r2SCAN+rVV10 predicts that KPdScCl6 (P312) has a net spin moment of 0.00 μ_B/atom.

r²SCAN predicts that SnZn2Y6 (#71) has a net spin moment of 0.00 μ_B/atom.

r2SCAN+U predicts that CoPtSbO6 (P42nm) has a net spin moment of 0.00 μ_B/atom.

r²SCAN predicts that Rh2RuCr (#139) has a net spin moment of 0.00 μ_B/atom.

r2SCAN+U+rVV10 gives Mn2PbKBr8 (#147) a net spin moment of 0.75 μ_B/atom.

r²SCAN gives In2Y6O (#225) a net spin moment of 0.39 μ_B/atom.

r2SCAN+U predicts that francisite-type YCu3O8Se2Cl has a net spin moment of 0.20 μ_B/atom.

r2SCAN+U gives K2MoB2O6 (#2) a net spin moment of 0.00 μ_B/atom.

r²SCAN predicts that Sc2CoNiGa (Imm2) has a net spin moment of 0.00 μ_B/atom.

r²SCAN predicts that Cr5S4 (#87) has a net spin moment of 0.00 μ_B/atom.

r²SCAN gives AuCuPdMn (#119) a net spin moment of 0.00 μ_B/atom.

r²SCAN predicts that Cu3YPb2Ba2O8 (#17) has a net spin moment of 0.00 μ_B/atom.